Q: What does PET-OMAD-S (machine-learned potential) give for PbSnSSe (#160)?
A: The bulk modulus is 52 GPa.

Task: estimate the LDA result for Mg2Zn3SeTe4 (#44).
Answer: formation energy -0.6 eV per atom

Task: estimate the r²SCAN result for Nb8As3P5 (Cm) (+2% biaxial strain in the (001) plane).
Answer: volume 17 Å³ per atom

Task: estimate the PET-OMat-S (machine-learned potential) result for Al7Te10 (R32) (+0.5% biaxial strain in the (10-10) plane).
Answer: energy relative to the unstrained cell 0.206 meV/atom and mean in-plane stress, positive in tension 0.180 GPa

Task: estimate the PBE+D3(BJ) result for Ga8Te2Se5S (P3m1) (-0.5% uniaxial strain along [11-20]).
Answer: mean transverse strain 0.115 %

Q: What does GGA-PBE give for SrSn2O3 (#11)?
A: The calculated smallest direct gap is 1.885 eV.

Q: What does GGA-PBEsol give for Ca2In3As3 (#99) (-1% uniaxial strain along [110])?
A: The density of states within about 0.2 eV of the Fermi level is 0.281 states/eV per atom, the energy relative to the unstrained cell is 0.450 meV/atom and the uniaxial stress, positive in tension is -0.700 GPa.

Task: estimate the GGA-PBE result for 2H-LiNbS2 (P63/mmc) (-3.6% uniaxial strain along [11-20]) (remark: without LO-TO splitting).
Answer: highest zone-center phonon 450 cm⁻¹

Task: estimate the GGA-PBE result for Rb7VPAs3 (#31).
Answer: largest spin moment on one atom 0.000 μB

Task: estimate the r2SCAN+SOC result for TiMoTe4 (P-6m2) (+2.4% biaxial strain in the (0001) plane).
Answer: density of states within about 0.2 eV of the Fermi level 0.263 states/eV per atom

Q: What does WC give for a sheet of BAs?
A: The electron affinity is 4.1 eV.

Q: What does GGA-PBE give for MnFe2Au (Pmm2) (remark: not the ground state)?
A: The formation energy is 0.1 eV per atom.

Task: estimate the GGA-PBEsol result for WMoSi4 (P2) (+0.5% biaxial strain in the (100) plane).
Answer: volume 13 Å³ per atom

Q: What does HSE give for a sheet of CdMnCl4 (+1% uniaxial strain in its plane, at right angles to a shortest lattice vector)?
A: The largest spin moment on one atom is 4.571 μB.

Task: estimate the GGA-PBE result for SnSi7 (Amm2) (remark: doubtful: the gap is so narrow that the bands may be inverted).
Answer: electron effective mass 0.28 electron masses

Q: What does CHGNet 0.3.0 (machine-learned potential) give for MgZn (#194) (-2% biaxial strain in the (0001) plane)?
A: The volume is 18 Å³ per atom.